crystal & space group & theory & formation energy [eV per atom] \\
\hline
CuZrGe & #62 & DFT-PBEsol & -0.66 \\